DFT results

rock-salt YS (Fm-3m), Se substituting for S, 12.5% Se by DFT-HSE06 → mean density of states in a window of roughly ±0.4 eV centred on E$_F$ 0.343 states/eV per atom
Cd1 Mg1 S1 Se1 (P4/mmm, tetragonal), Au$_\text{Mg}$, 1 out of 8 by MS-PBEl → mean density of states in a window of roughly ±0.4 eV centred on E$_F$ 0.106 states/eV per atom